DFT results

PET-OMAD-S (machine-learned potential) predicts that rock-salt ZrC (Fm-3m) (at 8 GPa) (remark: without LO-TO splitting) has a highest zone-center phonon of 440 cm-1. Measurements on ZrC (Fm-3m) at ambient pressure find a zone-centre TO phonon of 13 THz, or 434 cm⁻¹ (zone-centre optical mode, TO and LO not distinguished). DFT-PBEsol gives Cu2ZnGeTe4 (I-42m) (remark: without LO-TO splitting) a highest zone-center phonon of 222 cm-1. DFT-PBEsol predicts that ordered Cd0.75Hg0.25S (P-4m2) (remark: without LO-TO splitting) has a highest zone-center phonon of 286 cm-1. DFT-PBE gives B2 CoAl (Pm-3m) (+2.25% uniaxial strain along [110]) (remark: without LO-TO splitting) a highest zone-center phonon of 340 cm-1.